{"formula": "amorphous Tb₂Zr₂O₇/GaN", "xc": "r2SCAN with hybrid band edges", "remark": "a learned potential made the glass; 4f levels left out", "valence band discontinuity (barrier for holes) [eV]": 1.142}
{"formula": "amorphous Sr₀.₇Y₀.₃O₁.₁₅/GaN", "xc": "r2SCAN with hybrid band edges", "remark": "a learned potential made the glass", "valence band discontinuity (barrier for holes) [eV]": 0.405}
{"formula": "Pd3Co on amorphous Al2O3", "xc": "r2SCAN with HSE06 band edges", "remark": "a learned potential made the glass; doubtful", "Schottky barrier Φ_p [eV]": 3.436}
{"formula": "amorphous HfO₂ covered by Zr₃Mo", "xc": "r2SCAN with HSE06 band edges", "remark": "a learned potential made the glass; doubtful", "Schottky barrier Φ_p [eV]": 4.339}